DFT results

crystal; symmetry; theory; result
MnPt5Se; P4/mmm; r2SCAN meta-GGA; N(E_F) with SOC 0.37 per eV per atom
Ba2LaGaS5; Cmc2_1; r2SCAN+rVV10; electron band mass 0.38 m0